Calculated properties

formula	symmetry	system	functional	remark	⁹¹Zr isotropic hyperfine coupling constant [MHz]
monoclinic ZrO2	P2_1/c	Ti at the Zr position complexed with an O vacancy (TiZr–VO), charge +1, spin 1/2, on the O site with 3 Zr at a mean 2.09 Å, about C1 symmetry, nucleus: Zr with 6 O at 2.00 to 2.25 Å, 3.59 Å from the atom with the most spin	r²SCAN on HSE06 geometries	hardly checked against measurements for such a metal; the isotropic part is numerically unsure by about 3 MHz; the isotropic part lacks core polarization; in a test radical the isotropic part was over 25% off the all-electron value	6.07